| compound | case | functional | remark | log10 of the forward rate constant in s⁻¹ at 200 °C | log10 of the forward rate constant in s⁻¹ at 300 °C | log10 of the forward rate constant in s⁻¹ at 400 °C |
|---|---|---|---|---|---|---|
| the reaction AlH3(N(CH3)3)* → AlH2(N(CH3)3)* + H* on Rh(111) precovered with 1.9 acac per nm² | 1.57 nm² cell, acac: acetylacetonate | harmonic transition-state theory on r²SCAN+rVV10//rev-vdW-DF2 | the same calculation in rev-vdW-DF2 missed its lab check on clean surfaces' barriers; it may split as it lands; the slab's lower magnetic state isn't used; may be too fast, as any rise to the separated fragments isn't counted | 13.0 | 13.1 | 13.1 |